Calculated properties

crystal, space group, case, functional, result
cubic Sr₂ZrSiO₆, "Fm3̄m, No. 225", -, DFT-r2SCAN, bulk modulus B_0 198 GPa
PtReN2, P63/mmc, (10-12) surface, DFT-PBEsol, γ_surf 2.67 J/m²
MgPt2Al, P4/mmm, "(111) surface, sites: 2", "RPA, on RPBE's structures", hydrogen adsorption energy in the random phase approximation -0.23 eV; RPA adsorption energy of CO -0.55 eV; adsorption energy difference (H minus CO) in the random phase approximation 0.33 eV
rhombohedral Ag₃₁Au(SO₄)₈Te₈, "R3, No. 146", -, r2SCANh, calculated electronic band gap 1.66 eV
MgCoFeO4, Imma, -, DFT-r2SCAN, net magnetization 0.00 μB/atom
tetragonal Ta₄₉Ni₁₁Si₁₂, "P422, No. 89", -, DFT-r2SCAN, G 121 GPa; Young's modulus 309 GPa
Y2MgHfTe6, P-31m, element: Te, r2SCAN+rVV10, E_f(V_Te) at the surface 3.48 eV
Cu4O3, I41/amd, -, r2SCAN+U, bulk modulus B_0 137 GPa